Calculated properties

BaFe2P2 [I4/mmm]
functional: r2SCAN
ε″ (interband, 0.5 eV): 13
ε″ (interband, 0.75 eV): 8.5
ε″ (interband, 1 eV): 8.2
ε″ (interband, 1.25 eV): 15
ε″ (interband, 1.5 eV): 17
ε″ (interband, 2 eV): 18